Simulation summary

formula; system; functional; remark; result
interstitial H in amorphous In-Ga oxide (In:Ga = 2:1); 180-atom sample no. 4, Fermi level at the conduction band minimum, against ½H2; HSE06; "a learned potential made the glass; not checked against measurements"; "ΔE_f of the most stable configuration among the sites, q = +1 -1.18 eV; formation energy at the energetically preferred site for net charge -1, taking only the hydride form for the -1 state 0.59 eV"
O vacancy in low-density a-InGaZnO4 (density 5.24 g/cm³); simulation cell of 168 atoms, sample ID 8, Fermi level at the conduction band bottom, energies vs. ½O2; HSE06 (relaxed in HSE06); "a learned potential made the glass; not checked against measurements; corrected for the glass's own relaxation"; ΔE_f of the most stable configuration among the sites, q = 0 2.56 eV